Calculated properties

r2SCAN+D3(BJ)-ATM run on GeO6SeSr (P312, No. 149) finished: formation enthalpy = -1.77 eV/atom
optPBE-vdW run on stannane (C2/c, No. 15), pressurized to 2 GPa (remark: without LO-TO splitting) finished: maximum zone-center phonon frequency (no LO-TO splitting) = 1902 cm^-1